Computed values

rhombohedral Sc4AgZnGa2 (space group R-3m), substitutional Ti on the Sc site (Ti_Sc) (8-fold site), sublattice concentration 1/16 | DFT-HSE06 (remark: doubtful) | net spin moment of the cell: 2.48 μB